Calculated properties

When the Cu3Sn(100)/Ba2MgWO6(111) interface is calculated with r2SCAN+rVV10 with HSE06 band edges (remark: this method failed a lab check: a barrier's change between two metals on one substrate), the n-type Schottky barrier is 1.16 eV and the p-type Schottky barrier is 3.12 eV.